First-principles data

crystal	symmetry	method	remark	result
NaTmP2O7	C2	r2SCAN shifted to the HSE06 gap	4f levels left out	lowest photon energy with direct absorption coefficient α_dir ≥ 1 μm⁻¹ 8.09 eV; calculated absorption edge offset above Eg 0.74 eV; lowest photon energy with direct absorption coefficient α_dir ≥ 10 μm⁻¹ 8.73 eV; direct contribution to the absorption coefficient at 589 nm 0.00 per μm; theoretical maximum power conversion efficiency of a 0.5 μm thick solar cell from direct absorption 0.0 %
Ge1 Hf1 Ti2	Cmcm	r2SCAN	-	G 73.3 GPa; elastic modulus 185 GPa; Poisson's coefficient ν 0.26; ρ 8.14 g/cc; hydrostatic bulk modulus 130 GPa; universal anisotropy index A^U 1.2